Task: estimate the r2SCAN+rVV10 result for a (21-30) slab of h-yttrium indate.
Answer: surface energy 1.35 J/m2

Task: estimate the r2SCAN result for a (2-10) slab of As12Be8P4Sn7Zr (P1, No. 1) (remark: may be polar).
Answer: surface energy 0.90 J/m2

Q: What does PBEsol give for the (110) surface of W3Re (Fm-3m)?
A: The surface energy is 3.41 J/m2.

Q: What does r2SCAN give for a (13-1) slab of Lu16O15SSe8 (Cm, No. 8)?
A: The surface energy is 0.78 J/m2.

Q: What does r2SCAN give for a (110) slab of Ba11CaO16Sr4 (I4/mmm, No. 139)?
A: The surface energy is 0.90 J/m2.

Q: What does r2SCAN give for a (10-13) slab of Hf2Ni3Si (P63/mmc, No. 194) (non-spin-polarized)?
A: The surface energy is 2.32 J/m2.

Task: estimate the r2SCAN result for a (021) slab of ordered Sr0.5Ca0.5Zn (Pmc21, No. 26).
Answer: surface energy 0.62 J/m2

Q: What does r2SCAN+rVV10 give for a (110) slab of half-Heusler PdSbTi?
A: The surface energy is 1.17 J/m2.

Task: estimate the r2SCAN result for the (1-10) surface of Nb48Si15Sb (P1).
Answer: surface energy 2.11 J/m2

Q: What does r2SCAN give for a (10-10) slab of Ag2Mg7 (P-3m1, No. 164)?
A: The surface energy is 0.86 J/m2.

Q: What does r2SCAN give for a (102) slab of Cu3La2Pd (Fmmm, No. 69)?
A: The surface energy is 0.98 J/m2.

Task: estimate the r2SCAN result for a (011) slab of sodium orthoplumbate (P-1, No. 2).
Answer: surface energy 0.56 J/m2